BEEF-vdW gives Ta replacing Hf (TaHf) in HfZrCTe (space group P-3m1, #164) (1 out of 8) (remark: doubtful: it includes the strain energy of another functional's geometry) a substitution energy of 1.20 eV.

rev-vdW-DF2 gives the (100) surface of CdZn4SeTe4 (space group Imm2, #44) (6.4 Å thin film) (remark: doubtful: it includes the strain energy of another functional's geometry) a surface energy of 0.40 J/m2.

DFT-PBEsol predicts that a neutral Sn-on-Li antisite defect (SnLi) (site 1 of 2) in lithium cobalt tin sulfide (Li2CoSnS4) (space group Pc, #7) (32-atom supercell) has a net spin moment of the cell of 11 μB and a largest spin moment on one atom of 1.982 μB.

DFT (LDA) predicts that Rh replacing In (RhIn) in inverse perovskite Ti3InN (1 out of 8) (remark: doubtful: it includes the strain energy of another functional's geometry) has a substitution energy of -0.60 eV.

PBEsol+DMFT predicts that Pd3NiSe4 (space group P42/m) has a largest lasting moment of a d shell in the paramagnet of 0.318 μB and a largest instantaneous moment of a d shell of 1.020 μB.

DFT-r2SCAN predicts that the neutral C interstitial (C_i) in manganese phosphide (Mn7P4) (space group P-6m2, #187) (in the phosphorus-rich limit, using a cell of 33 atoms) (remark: doubtful) has a formation energy of 2.03 eV.

SevenNet-0 (machine-learned potential) gives a neutral Ge vacancy (site 2 of 3) in Ca2Pt3NiGe4 (space group P-4m2) (30-atom cell, from the pure elements) a formation energy of 0.75 eV.

r²SCAN+rVV10 gives a neutral In-on-Mn antisite defect (In_Mn) in V-Mn-In compound V6MnIn (space group Pm-3, #200) (32-atom supercell, referenced to the pure elements) a formation energy of 0.01 eV.

In the lab, Ta5Si (phase not stated) shows a formation enthalpy of -135 kJ/mol (298 K). DFT-r2SCAN gives Ta5Si (space group Cmmm) a formation energy of -0.15 eV/atom.

r²SCAN+D3(BJ)-ATM+SOC gives S replacing Se (SSe) (site 3 of 3) in WSe6ICl6 (space group P-1, #2) (1 out of 12) a density of states within about 0.4 eV of the Fermi level of 0.445 states/eV per atom.

HSE12s gives Mn substituting for Ti in B11 TiAg (space group P4/nmm) (1 in 16) a spin polarisation near the Fermi level of 0.66 %, a net spin moment of the cell of 5.076 μB and a largest spin moment on one atom of 4.553 μB.

DFT (LDA) predicts that a neutral Ir interstitial in BaIrRhB2 (space group I-4m2) (25-atom cell) has a density of states within about 0.4 eV of the Fermi level of 0.268 states/eV per atom.

DFT-r2SCAN gives the Fe-Co-Mn compound Fe4Co3Mn (space group Pmmm, #47) a density of states within about 0.4 eV of the Fermi level of 0.489 states/eV per atom, a spin polarisation near the Fermi level of -39.73 % and a largest spin moment on one atom of 3.139 μB.

DD-r²SCANH gives silver zinc aluminum oxide (AgZn2AlO4) (space group I-42m, #121) a computed widest gap near the Fermi level of 2.877 eV and a computed gap between filled and empty levels of 2.877 eV.

DFT-r2SCAN gives SrAu4ZnIn (space group I-4m2) a volume of 20.2 Å³/atom.

DFT (LDA) gives the (11-20) surface of eta-Ti3N2 (space group R-3m) (8.9 Å film) a density of states within about 0.2 eV of the Fermi level of 0.625 states/eV per atom.

DFT-PBEsol gives the (100) surface of MgPb4S4Se (space group C2/m) (11.8 Å film) a computed band gap of 1.10 eV.

As measured, bulk Ti7Nb3 (phase not stated) has a band gap of 0 eV (a metal, no gap). HSEsol predicts that the (100) surface of Ti-Nb compound Ti7Nb3 (space group C2/m, #12) (13.0 Å thin film) has a computed band gap of 0.00 eV.

DFT-PBEsol gives the (010) surface of calcium copper silicide (Ca3Cu4Si2) (space group C2/m, #12) (4.0 Å thin film) a work function of 3.14 eV.

DFT-PBEsol gives a neutral missing Sb atom (VSb) in In4P3Sb (space group Pmm2, #25) (32-atom supercell, referenced to the pure elements) a formation energy of 1.75 eV.

DFT-r2SCAN gives the neutral Li interstitial (Li_i) in CdZn7S6Se2 (space group P3m1, #156) (48-atom supercell, referenced to the pure elements) a formation energy of 0.95 eV.

TM predicts that Se replacing B (SeB) in niobium boride (Nb3B2) (space group P4/mbm, #127) (1 out of 12) (remark: doubtful: it includes the strain energy of another functional's geometry) has a substitution energy of 1.41 eV.

DFT-r2SCAN predicts that a neutral Ag vacancy in Ca2Ag (space group I4/mcm) (24-atom cell) has a mean outward shift of the defect site's first shell of neighbours of 0.043 Å and a largest shift of a host atom of 0.126 Å.

DFT-HSE06 gives Si substituting for O in NiAl2O4 (space group I41/amd) (1 in 16) (remark: doubtful: the cell isn't fully relaxed) a density of states within about 0.4 eV of the Fermi level of 0.000 states/eV per atom, a net spin moment of the cell of 4 μB and a largest spin moment on one atom of 1.693 μB.

rVV10 predicts that a sheet of GaSF (space group Pnnm, #58) (2 layers thick) (remark: doubtful) has a hole mass (harmonic mean over directions) of 2.948 m_e.

DFT-HSE06 gives the (010) surface of Bi2InS4I (space group C2/m, #12) (9.8 Å thin film) a mean distance to the nearest neighbour of 2.632 Å, a distance between the film's outermost nuclei of 8.743 Å and a shortest distance between two atoms of 2.348 Å.

DFT-PBEsol predicts that In3Al2GaP6 (space group Cm) has a mean electronic relative permittivity of 10.03 and a long-wavelength refractive index (mean over directions) of 3.166.

DFT-r2SCAN predicts that Hg substituting for Al (next to 6 Al and 6 Nb) in HfNb7Al2C6 (space group P3m1) (25% Hg) has a lattice constant a of 3.159 Å, a lattice constant c of 24.54 Å, a mean distance from the doped site to its 12 nearest neighbours of 3.101 Å and a change in volume per atom of 0.941 %.

DFT-HSE06 predicts that the (101) surface of Ir-Pd-Ga compound Ir2PdGa3 (space group P4/mmm, #123) (14.0 Å thin film) has a computed band gap of 0.00 eV.

PBEsol+DMFT gives Hf2VPd2Ni2As4 (space group Pm, #6) a largest lasting moment of a d shell in the paramagnet of 1.487 μB and a largest instantaneous moment of a d shell of 2.333 μB.

DFT-PBEsol predicts that barium lanthanum vanadium oxide (BaLaVO4) (space group Cmcm, #63) has a volume of 13.8 Å³/atom.

HSE06+D3(BJ) predicts that As replacing Te (AsTe) (site 2 of 5) in Sb4STe5 (space group Pm, #6) (1 out of 20) has a computed widest gap near the Fermi level of 0.551 eV and a computed gap between filled and empty levels of 0.000 eV.